First-principles data

amorphous InGaZnO4 of low density (5.53 g/cm³), Zn atom (bonded to 4 O at 1.91 to 2.09 Å), defect-free, quenched sample 3 by r2SCAN with semicore states (remark: such values missed their lab check; a learned potential made the glass; the sign means little, as η is near 1) -> quadrupole coupling C_Q of ⁶⁷Zn 28.7 MHz